Simulation summary

With DFT-HSE06, we obtain for Sc2Au2CuZnAl2 (space group No. 115) a calculated bandgap energy of 0.00 eV.
With DFT-PBEsol, we obtain for Y2Si3 (space group No. 43) a bulk modulus B of 98 GPa.
Calculations on MgSiAsP (space group No. 24) with DFT-PBEsol yield an average electron effective mass of 0.34 m0.
Calculations on V3P (space group No. 223) with r²SCAN+SOC yield a DOS near EF (about ±0.2 eV) of 0.606 states/eV per atom.
With DFT-PBEsol, we obtain for Sr2IrPtN2 (space group No. 47) (remark: without LO-TO splitting) a highest phonon wavenumber at q = 0 (without LO–TO splitting) of 858 1/cm.
Calculations on Ir4PtAl5 (space group No. 123) with N12 yield an average volume per atom of 13.6 Å3/atom.
Calculations on Ca2N2F (space group No. 15) (biaxially strained by +1% in the (001) plane) with DFT-HSE06 yield an average volume per atom of 15.0 Å3/atom.
With PET-OMAD-S (machine-learned potential), we obtain for chalcopyrite MgSiN2 (space group No. 122) (+3% biaxial strain in (001), no Poisson relaxation) a ΔE vs. the undeformed cell of 22.17 meV/atom and an avg. in-plane stress (+ = tension) of 10.45 GPa.
With HISS, we obtain for CaInSnH (space group No. 156) an average volume per atom of 23.1 Å3/atom.
With BEEF-vdW, we obtain for Ta3Zn (space group No. 223) a DOS near EF (about ±0.2 eV) of 1.356 states/eV per atom.
With DFT-r2SCAN, we obtain for Al3NPAs (space group No. 44) (under uniaxial strain of +0.5% in the [010] direction) a lowest optical phonon frequency at Γ (imaginary shown as negative) of 113.0 1/cm, an isotropic average of the lattice thermal conductivity tensor at 300 K of 24.76 W/(m K) and an isotropic average of the lattice thermal conductivity tensor at 300 K in the absence of isotopic disorder of 24.76 W/(m K).
With DFT-PBEsol, we obtain for ScGaN2 (space group No. 166) (under uniaxial strain of +2.4% in the [11-20] direction) an average volume per atom of 10.4 Å3/atom.